First-principles data

Calculations on a Pt-for-Mg substitution (Pt_Mg) in MgO [#225] (charge 0, spin 1, about Oh symmetry, nucleus: Mg with 6 O at 2.10 to 2.12 Å, 2.99 Å from the atom with the most spin, mean of 12 alike) with DD-PBE0 on HSE06 geometries (remark: the isotropic part lacks core polarization) yield an isotropic ²⁵Mg hyperfine coupling a of 0.38 MHz and an axial ²⁵Mg hyperfine coupling b (A∥ = a + 2b) of -0.12 MHz.